{"formula": "Ca2AgSi3(110) surface", "sg": "#69", "xc": "r²SCAN", "work function [eV]": 3.53}
{"formula": "Ti2PtGa", "sg": "I4/mmm", "case": "(112) surface", "xc": "r²SCAN", "work function [eV]": 4.38}
{"formula": "InSnTe2(10-14) surface", "sg": "#166", "xc": "r2SCAN+rVV10", "work function [eV]": 4.45}
{"formula": "Ta2Ga(101) surface", "sg": "#140", "xc": "r²SCAN", "work function [eV]": 4.08}
{"formula": "YPo", "sg": "Fm-3m", "case": "(100) surface", "xc": "r²SCAN", "work function [eV]": 3.27}
{"formula": "Pd8Te(100) surface", "sg": "#139", "xc": "r²SCAN", "work function [eV]": 4.80}
{"formula": "Hf9Mo4Co", "sg": "P63/mmc", "case": "(10-12) surface, no spin", "xc": "r²SCAN", "work function [eV]": 3.80}
{"formula": "Y8TiN6(0001) surface", "sg": "#148", "xc": "PBEsol", "work function [eV]": 4.06}